At the r2SCAN level, a freestanding 0.59-nm-thick (001)-oriented thin film of tantalum arsenide (I41md) (4 atomic layers, unlike faces with the top one Ta-terminated, 300 K, current along the less conductive in-plane <100> axis) (remark: not checked against measurements; magnetic here, unlike the bulk, perhaps spuriously) shows a ballistic conductance per unit width at E − EF = -0.2 eV of 4.21 G₀/nm, a ballistic conductance per unit width at E − EF = -0.1 eV of 3.60 G₀/nm, a ballistic conductance per unit width at E − EF = +0.1 eV of 3.07 G₀/nm and a ballistic conductance per unit width at E − EF = +0.2 eV of 3.10 G₀/nm.
At the r2SCAN+rVV10 level, a Cl atom (bonded to 3 W of the surface) of the adsorbed product of the step HfCl4 → HfCl3* + Cl* on bare (110)-oriented tungsten surface (coverage 0.88 per nm²) (remark: the product may have lower forms) shows a distance from Cl to the nearest surface W atom of 2.50 Å, a d_max(Cl–W) to the surface of 2.57 Å and a height above the topmost non-hydrogen atom of the adsorbate-free surface of 1.9 Å.
According to dielectric-dependent range-separated hybrid r2SCAN, free-standing 2H-MoTe2 monolayer with Sb at the Mo site (remark: the defect holds the carrier little better than the perfect sheet does; such values missed their lab check) has a trap level Et − Ev (-/2-) of 1.86 eV, a trap depth Ec − Et (-/2-) of 0.05 eV and a (-1/-2) charge transition level relative to the vacuum level of -3.54 eV.
According to detailed balance with unit sticking on RPBE//rev-vdW-DF2, adsorbed CH3CCH on Al-terminated RuAl(100) (remark: the same calculation in rev-vdW-DF2 missed its lab check on binding energies; the program warned about an electronic state) has a base-10 logarithm of the desorption rate constant in s⁻¹ at 200 °C of 5.1, a base-10 logarithm of the desorption rate constant in s⁻¹ at 300 °C of 7.1 and a base-10 logarithm of the desorption rate constant in s⁻¹ at 400 °C of 8.5.
According to PBE0-D3(BJ) on r2SCAN+rVV10 geometries, one Ar atom in amorphous SiO2 of ordinary density, built by bond switching (at one cell's bottleneck, in a ring of 7 Si and 7 O atoms, centred 2.33 Å from the nearest atom of the undisturbed glass, closest contact Ar to O 2.58 Å) (remark: the same calculation in r2SCAN+rVV10 missed its lab check on average over such films; the glass is a bond-switching model) has a permeation barrier (highest point on the lowest-barrier path through the glass, relative to the free gas) of 0.94 eV and an Ea for diffusion (highest transition state on the easiest route through the glass vs. the most stable site) of 1.13 eV.
According to PBE0-D3(BJ)//ωB97X-D3(BJ), the electron-induced loss of a singly charged nitrogen cation from gas-phase ICN leaving neutral CI and 2 free electrons (parent molecule: cyanogen iodide) has a thermochemical threshold Eth(0 K) of 22.92 eV.
At the HSE06 on r2SCAN geometries level, a Zn atom (bonded to 4 O at 1.91 to 2.03 Å) in In-Ga-Zn oxide (amorphous, 5:1:3 metal atomic ratio) (defect-free, quenched sample 4) (remark: such values missed their lab check; a learned potential made the glass) shows an electric quadrupole interaction constant C_Q(⁶⁷Zn) of -18.0 MHz.
According to PW6B95-D3(BJ)//ωB97X-D3(BJ), the reactant complex of the gas-phase protolysis MoH2Cp2 + HCOOH → MoH2(HCOO)Cp + CpH (singlet) (remark: not checked against measurements) has an enthalpy minus the summed enthalpies of the isolated reactants, all at 298 K of -37.3 kJ/mol.
At the r2SCAN level, C_i in Al3Ir (P63/mmc) (remark: the lattice has imaginary phonons in one or more functionals; may depend on the cell's size) shows a point-defect relaxation volume from a 192-site supercell calculation of 7.0 Å³, a distance from the point-defect atom to the closest aluminum atom of 1.94 Å and a Bader charge on the C point-defect atom of -3.00 e.
According to HSE06, a Si dangling bond (backed by two Ge and one Si) with added CH3 near the interface of HfO2/SiO2 on Si0.75Ge0.25(001) strained to Si (0.6 Å into the Si0.75Ge0.25 from interface 4, the lower (001) face of Si0.75Ge0.25 against SiO2) (remark: one site in one model; the site was built around H, so may be tight; a lower structure may be missing; not checked against measurements) has a binding energy of CH3 at the defect relative to a free CH3 radical (positive if bound), same charge 0 before and after of 2.07 eV, a binding energy (positive if bound) relative to a free CH3 radical (Fermi level at the VBM of Si0.75Ge0.25) of 2.07 eV, a binding energy (positive if bound) relative to a free CH3 radical (Fermi level at mid-gap of Si0.75Ge0.25) of 2.07 eV and a binding energy (positive if bound) relative to a free CH3 radical (Fermi level at the CBM of Si0.75Ge0.25) of 1.65 eV.
According to PBEsol at r2SCAN's lattice, Ge on La's site next to N on O's site in hexagonal La2O3 (P-3m1) (charge +2, at a 4-fold site of O, C1 symmetry, local vibrational mode: the highest of 3 found about its light atoms, an asymmetric O-N-Ge stretch) (remark: its lab check passed, but had no case like this; further local modes may be missing) has a wave number within the harmonic approximation of 802 cm⁻¹.
At the r2SCAN level, S substituting for Ir at the Σ3 (112)[1-10] symmetric tilt grain boundary in IrAl with the CsCl structure (substituting on the most compressed Ir site, one solute atom per 0.88 nm²) (remark: not checked against measurements) shows a segregation energy from substitutional solution in the IrAl bulk (negative when the solute is bound) of -0.77 eV.